an extra H atom in amorphous Ti60Ni40, mean over cells, most stable site half filled in equilibrium with ideal H2 gas by DFT-r2SCAN (remark: this method missed its lab check on diffusion barriers; a learned potential made the glass) → log₁₀(P_gas/1 bar) at T = 25 °C -18.5, log₁₀(P_gas/1 bar) at T = 100 °C -13.4, log₁₀(P_gas/1 bar) at T = 400 °C -4.2